Calculated properties

Cl-terminated Si0.5Ge0.5(100)-(2×1) (one Cl per dimer atom), one impact of a neutral 15 eV Ar atom, incident along the surface normal, on a trajectory passing 0.53 Å from the Cl atom 2.0 Å above the top and 1.22 Å from the Ge atom at the top, substrate at 0 K
functional: r2SCAN molecular dynamics
remark: not checked against measurements; one trajectory, not a mean
final kinetic energy of the scattered Ar atom: 3.56 eV
retained energy fraction of reflected Ar: 23.8 %
Ar reflection angle (from the surface normal): 50 °
total scattering angle of reflected Ar with respect to the incident beam direction: 130 °

α-quartz SiO2(0001) (9.7 geminal silanols per nm²) with 6.3 OH per nm² replaced by F, one impact of a neutral 50 eV Ar atom, incident along the normal, aimed at a point 0.1 Å from the highest Si atom, on a line that passes 1.10 Å from F 0.1 Å above the top and 1.50 Å from O 0.4 Å below the top, slab at 0 K
functional: r2SCAN molecular dynamics
remark: not checked against measurements; one trajectory, not a mean
final kinetic energy of the scattered Ar atom: 1.28 eV
retained energy fraction of reflected Ar: 2.6 %
Ar reflection angle (from the surface normal): 22 °
total scattering angle of reflected Ar with respect to the incident beam direction: 158 °

freestanding graphene, one impact of a neutral 15 eV Ar atom, polar angle 0°, aim offset 0.1 Å from the middle of the largest open gap between the top atoms, incoming line 1.32 Å from C (top) and 1.36 Å from C (top), 0 K substrate
functional: r2SCAN molecular dynamics
remark: not checked against measurements; one trajectory, not a mean
final kinetic energy of the scattered Ar atom: 1.44 eV
retained energy fraction of reflected Ar: 9.6 %
Ar reflection angle (from the surface normal): 1 °
total scattering angle of reflected Ar with respect to the incident beam direction: 179 °

β-Si3N4(0001) with 6.0 NH2 and 6.0 NH per nm², after adding 2.7 HCl per nm², one impact of a neutral 25 eV Ar atom, normal incidence, aimed 0.1 Å from the highest Si atom, on a line passing 1.66 Å from H 4.3 Å above the top and 1.73 Å from N 3.3 Å above the top, slab at 0 K
functional: r2SCAN molecular dynamics
remark: not checked against measurements; the total energy wasn't well conserved; one trajectory, not a mean
final kinetic energy of the scattered Ar atom: 1.81 eV
retained energy fraction of reflected Ar: 7.2 %

F/Si(100) at a coverage of 13.5 atoms/nm² (starting from the clean p(2×2) buckled-dimer surface), one impact of a neutral 25 eV Ar atom, incident along the normal, aimed at a point 0.1 Å from the highest atom, which is F, on a line that passes 0.10 Å from F 1.0 Å above the top and 1.01 Å from Si 0.2 Å below the top, slab at 0 K
functional: r2SCAN molecular dynamics
remark: not checked against measurements; the slab is thin for this impact; one trajectory, not a mean
final kinetic energy of the scattered Ar atom: 0.84 eV
retained energy fraction of reflected Ar: 3.4 %
Ar reflection angle (from the surface normal): 11 °
total scattering angle of reflected Ar with respect to the incident beam direction: 169 °

ML WSe2, one impact of a neutral 15 eV Ar atom, incident along the normal, aimed at a point 0.1 Å from the highest W atom, on a line that passes 1.84 Å from Se at the top and 1.87 Å from Se at the top, slab at 0 K
functional: r2SCAN molecular dynamics
remark: not checked against measurements; one trajectory, not a mean
final kinetic energy of the scattered Ar atom: 5.21 eV
retained energy fraction of reflected Ar: 34.7 %
Ar reflection angle (from the surface normal): 0 °
total scattering angle of reflected Ar with respect to the incident beam direction: 180 °